{"compound": "a free-standing (-111) film of 5 cation layers cut from monoclinic (P21/c) Hf0.5Zr0.5O2", "system": "Hf and Zr in alternate planes, at +3% biaxial strain, bare", "method": "r2SCAN+rVV10", "remark": "not checked against measurements", "in-plane stress along the cell's 6.93 Å edge (of the equally strained bulk crystal, positive if tensile) [GPa]": 9.50, "in-plane stress perpendicular to the cell's 6.93 Å edge (of the equally strained bulk crystal, positive if tensile) [GPa]": 11.53, "in-plane shear stress magnitude along the cell's 6.93 Å edge (of the equally strained bulk crystal) [GPa]": 1.39, "surface stress along the cell's 6.93 Å edge (positive if tensile) [N/m]": 4.26, "surface stress perpendicular to the cell's 6.93 Å edge (positive if tensile) [N/m]": 2.29, "magnitude of the shear surface stress along the cell's 6.93 Å edge [N/m]": 0.03}